| Formula | Space group | System | Functional | Remark | Result |
|---|---|---|---|---|---|
| Cu2GeSeTe2 | Imm2, no. 44 | - | r2SCAN meta-GGA | - | DOS near EF (about ±0.2 eV) 0.222 states/eV per atom |
| TaRu3Ge2 | - | (101) slab, thickness t ≈ 11 Å (ordered-cell indices), Ni substitution at the outermost Ru sites | HSE06 hybrid DFT | - | DOS near EF (about ±0.2 eV) 0.358 states/eV per atom |
| Ge3Si2C | P3m1 | (11-20) surface, 5.5 Å film | DFT (PBEsol) | - | DOS near EF (about ±0.2 eV) 0.224 states/eV per atom |
| Co3CuAl4 | P4/mmm, no. 123 | - | HSE06 hybrid DFT | - | DOS near EF (about ±0.2 eV) 0.241 states/eV per atom |
| InTeS | Cmcm, no. 63 | (001) surface plane, film thickness 14.2 Å | HSE06 hybrid DFT | - | DOS near EF (about ±0.2 eV) 0.234 states/eV per atom |
| Mg4Rh2Ag3 | P-3m1 | (0001) surface, 8.4 Å film | HSE06 hybrid DFT | - | DOS near EF (about ±0.2 eV) 0.267 states/eV per atom |
| SrCu | - | (11-20) slab, ca. 8 Å thick | OFR2 | - | DOS near EF (about ±0.2 eV) 0.524 states/eV per atom |
| MgZr3Ti2 | P4/mmm, no. 123 | (110) surface plane, film thickness 6.4 Å | HSE06 hybrid DFT | - | DOS near EF (about ±0.2 eV) 1.181 states/eV per atom |
| NbVFe2 | P4/mmm, no. 123 | (110) surface plane, film thickness 5.9 Å | r2SCAN meta-GGA | doubtful | DOS near EF (about ±0.2 eV) 0.939 states/eV per atom; spin polarization ratio near the Fermi energy -15.42 %; largest atomic spin magnetic moment 2.226 μ_B |
| Mg2La3In4 | C2/m, no. 12 | (110) surface plane, film thickness 9.0 Å | v2-sregTM | - | DOS near EF (about ±0.2 eV) 0.686 states/eV per atom |
| Rh3Ga2Al2 | R-3m, no. 166 | (0001) surface plane, film thickness 20.2 Å | WC | - | DOS near EF (about ±0.2 eV) 0.488 states/eV per atom |
| Fe3Si4 | C2/m | (001) surface, 4.4 Å film | DFT (PBEsol) | - | DOS near EF (about ±0.2 eV) 0.857 states/eV per atom; spin polarization ratio near the Fermi energy -29.84 %; largest atomic spin magnetic moment 1.291 μ_B |
| Ti5S4 | I4/m, no. 87 | - | HSE06 hybrid DFT | - | DOS near EF (about ±0.2 eV) 0.592 states/eV per atom |
| PtTa2S2Se4 | C2/m | sheet, 2 layers | DFT-LDA | - | DOS near EF (about ±0.2 eV) 0.166 states/eV per atom |
| ordered Hf0.5Zr0.5N | C2/m, no. 12 | - | r2SCAN meta-GGA | - | DOS near EF (about ±0.2 eV) 0.242 states/eV per atom |
| CaSc4Pd5 | P4/mmm, no. 123 | (110) surface plane, film thickness 7.0 Å | r2SCAN meta-GGA | - | DOS near EF (about ±0.2 eV) 0.606 states/eV per atom |
| NbNiB2 | Pnma, no. 62 | (001) surface plane, film thickness 12.2 Å | r²SCAN+rVV10 | - | DOS near EF (about ±0.2 eV) 0.498 states/eV per atom |
| TiW | Cmme | (110) surface, 3.9 Å film | r2SCAN meta-GGA | - | DOS near EF (about ±0.2 eV) 1.627 states/eV per atom |
| Nb2W2Mo3 | C2/m, no. 12 | - | OFR2 | - | DOS near EF (about ±0.2 eV) 0.495 states/eV per atom |
| Ta2Co3Au2 | R-3m, no. 166 | (0001) surface plane, film thickness 6.6 Å | BEEF-vdW | - | DOS near EF (about ±0.2 eV) 0.793 states/eV per atom; spin polarization ratio near the Fermi energy -24.61 %; largest atomic spin magnetic moment 1.491 μ_B |
| La4Sc | I4/mmm, no. 139 | (101) surface plane, film thickness 3.6 Å | r²SCAN+SOC | - | DOS near EF (about ±0.2 eV) 3.012 states/eV per atom |
| Heusler SmCu2In | - | - | r2SCAN meta-GGA | not the ground state | DOS near EF (about ±0.2 eV) 2.134 states/eV per atom; mean Fermi speed 1.409 10⁵ m/s; spin polarization ratio near the Fermi energy 71.99 % |
| Ru2ZnO6 | P42/mnm | (101) surface, 8.1 Å film | TM | - | DOS near EF (about ±0.2 eV) 0.525 states/eV per atom |
| NbRu2NiAl2 | Amm2, no. 38 | - | DFT (PBEsol) | - | DOS near EF (about ±0.2 eV) 0.621 states/eV per atom |